Within r2SCAN, an O atom (bonded to 4 Zn; 3.91 Å from the defect) at interstitial H (charge +1; as a hydroxyl; nearest metals Zn at 2.4 Å, Zn at 2.5 Å, Zn at 2.5 Å, Zn at 2.6 Å and Zn at 2.6 Å) in amorphous gallium-zinc oxide (1:5 Ga:Zn) (remark: such values missed their lab check; a learned potential made the glass) is found to have an oxygen-17 quadrupolar coupling C_Q of -2.56 MHz and a quadrupolar asymmetry parameter η_Q of 0.65.

Within B2GP-PLYP-D3(BJ)//ωB97X-D3(BJ), the gas-phase dissociative electron attachment e⁻ + ZnH(SiMe3) → Zn(SiMe3)⁻ + H (remark: not checked against measurements) is found to have a thermochemical threshold E_th(0 K) of 2.30 eV.

Interstitial Na in ZrSiO4 (space group I41/amd) (with the pure elements as reservoirs) was studied in rev-vdW-DF2 with HSE06 band edges (remark: a lower state may be missing; not checked against measurements), where its defect formation enthalpy with the Fermi energy at midgap equals 1.12 eV and its lowest-formation-energy charge state at midgap equals 1 e.

an isolated Sr adatom on free-standing graphene containing a Stone-Wales defect was studied in r2SCAN+rVV10 (remark: this method missed its lab check), where its binding energy at the most stable site, relative to the free atom (positive = bound) equals 2.40 eV, its transition-state energy relative to the isolated atom, for passage through the sheet equals 8.03 eV, its most favourable site energy per Sr atom relative to bulk Sr equals -0.42 eV, its E_f of the penetration transition state (μ_Sr = bulk Sr) equals 10.01 eV, its relative energy of the deepest site (zero: adatom on pristine sheet) equals -1.14 eV and its E_TS for penetration vs. adatom on the pristine sheet equals 9.29 eV.

O/Al₃Sc(111) adlayer system with atomic O on the mixed Al/Sc termination (cell cross-section 1.16 nm^2) was studied in RPBE//rev-vdW-DF2 (remark: not checked against measurements), where its average formation energy per adsorbate at a coverage of 0.9 nm⁻², relative to gas-phase O₂ equals -4.10 eV and its average formation energy per adsorbate at a coverage of 13.8 nm⁻², relative to gas-phase O₂ equals -4.22 eV.

Within r2SCAN+rVV10, (Al,Ge):ZrO₂, tetragonal P42/nmc, 6.25% Al plus 3.12% Ge cation-site substitution with compensating vacancies on 1.56% of O sites (fully relaxed, single Zr₂₉Al₂GeO₆₃ SQS) (remark: not checked against measurements) is found to have a min(a_pc, b_pc, c_pc) of 5.072 Å, a middle pseudocubic lattice parameter of 5.075 Å and a longest pseudocubic lattice parameter of 5.184 Å.

the fifth intermediate in the aqueous cleavage of the Si-N bond of SiF3-NHSiH3 (a cluster model of silicon nitride) by water (helped by F⁻) (3 further explicit waters, etchant at 1 mol/L, associative path; at this point: adduct) was studied in B3LYP-D4/C-PCM, where its Si-N bond distance (bond to the leaving group) equals 1.974 Å.

An O atom (bonded to 2 In and 1 Ga; to 2 In, 1 Ga and 1 Zn without the defect; 2.38 Å from the defect) at an O vacancy holding one H (charge +1; as H on metal; the missing O was bonded to 3 In and 1 Zn; nearest metals Zn at 1.8 Å, In at 2.1 Å, In at 2.4 Å, In at 2.5 Å and Ga at 3.6 Å) in amorphous-phase InGaZnO₄ was studied in LAK on r2SCAN geometries (remark: such values missed their lab check; a learned potential made the glass), where its oxygen-17 quadrupolar coupling C_Q equals 4.01 MHz.

Within r2SCAN on r2SCAN+rVV10 geometries, a C atom (in C4H10Al; bonded to 3 H and C; one of 2 alike) of reacted AlEt3 (split into C4H10Al (on Si) and C2H5 (on Si)) on p(2×2) asymmetric-dimer reconstruction of clean Si(100) (adsorbed at an areal density of 0.85/nm²) (remark: other products may be lower) is found to have an atoms-in-molecules (AIM) charge on C in the ground state of 0.15 e, a Bader charge on core-ionised C, counting the hole's positive charge of -1.07 e, a screening electrons gained by the adsorbate with the core hole (Bader count, which overstates charge transfer) of 0.21 and a range of initial-state C 1s core-level shifts among like atoms (max − min) of 0.30 eV.

the gas-phase silylation TaBr5 + SiH4 → Ta(SiH3)Br4 + HBr was studied in transition-state theory with Eckart tunneling on PW6B95-D3(BJ)//ωB97X-D3(BJ) (remark: not checked against measurements), where its log₁₀[k_∞(100 °C)/(cm³ molec⁻¹ s⁻¹)] equals -30.4, its log₁₀[k_∞(200 °C)/(cm³ molec⁻¹ s⁻¹)] equals -26.6, its log₁₀[k_∞(300 °C)/(cm³ molec⁻¹ s⁻¹)] equals -24.1 and its log₁₀[k_∞(400 °C)/(cm³ molec⁻¹ s⁻¹)] equals -22.3.

Pca2_1 Hf₀.₅Zr₀.₅O₂:Y with 6.25% Y on the cation sublattice and 1.56% compensating plus 1.56% uncompensated V_O on the O sublattice (zero pressure, single Hf₁₅Zr₁₅Y₂O₆₂ SQS realization, uniform (no nucleation or domain walls) switching through the tetragonal phase) was studied in r2SCAN+rVV10 (remark: not checked against measurements), where its E_reversed − E_initial (dopants fixed in place) equals 13.2 meV per formula unit and its half the switched polarization along c equals 47.6 μC/cm².

Ce-doped 180° (010) domain wall (Ce on the Hf site) in the polar orthorhombic Pca2_1 phase of HfO₂ (opposite tetragonal-mode signs in the two domains, no polar-layer offset (locally Pbca), q = 0, defect at nonpolar parent coordinates (0, 0, 0), 53 Å² of DW per defect, DW motion with O crossing the cation plane) was studied in r2SCAN on r2SCAN+rVV10 geometries (remark: not checked against measurements), where its easier-direction activation barrier for a domain-wall step across the defect equals 0.925 eV, its energy barrier for the DW to step through the point defect, hard direction of motion equals 0.974 eV, its overall migration barrier of the domain wall past the defect in the easier direction equals 0.956 eV, its maximum cumulative energy rise as the domain wall passes the defect, harder direction equals 0.974 eV and its clean-wall barrier for an equal wall area equals 0.856 eV.

monoclinic (P21/c) Hf0.5Zr0.5O2 with Gd on 12.5% of the cation sites and compensating vacancies on 3.12% of the O sites (clamped to the polar phase's (111) plane at +2% biaxial strain, in its own lowest orientation, one quasi-random Hf14Zr14Gd4O62 cell) was studied in r2SCAN+rVV10, where its crystal volume per cation-sublattice site equals 34.54 Å^3 and its σ_in-plane, mean (+ tensile, − compressive) equals -1.9 GPa.

Within CCSD(T)//ωB97X-D3(BJ), the loss of NH₂ from GeF(NH₂)₂ to give GeF(NH₂) in the gas phase (remark: not checked against measurements) is found to have a bond strength (BDE, 0 K) of 1.36 eV.

Within r2SCAN, a Ga atom (neighbours O at 1.88, 1.95, 1.96 and 2.21 Å; H at 1.53 Å; nearest metal Ga at 3.05 Å; 1.53 Å from the defect) at an O vacancy holding two H (charge 0; as two H on metals; the missing O was bonded to 1 In and 2 Ga; nearest metals Ga at 2.1 Å, Ga at 2.4 Å, In at 2.5 Å, Ga at 2.9 Å and Ga at 3.3 Å) in amorphous In-Ga-Zn oxide (In:Ga:Zn = 1:4:1) (remark: not checked against measurements; a learned potential made the glass; with the core hole its sign may differ) is found to have a Ga 1s XPS binding energy shift (initial-state approximation) referenced to the mean of all Ga sites in the defect-free film of -0.44 eV and a defect-induced initial-state shift in the Ga 1s binding energy of the same atom of -0.41 eV.

bond cleavage in Ta(NH)Cl₂* yielding TaNCl₂* + H* on ε-TaN(101̄1) terminated by N atoms was studied in harmonic transition-state theory on r2SCAN+rVV10//rev-vdW-DF2 (remark: the same calculation in rev-vdW-DF2 missed its lab check on barriers; the barrier may be far too high, as the path may not begin at the reactant's lowest pose), where its log10 k_f(200 °C) in s⁻¹ equals 2.0, its log10 k_f(300 °C) in s⁻¹ equals 4.0, its log10 k_f(400 °C) in s⁻¹ equals 5.3 and its log10 of the backward rate constant in site⁻¹ s⁻¹ at 300 °C and unit coverages equals -3.2.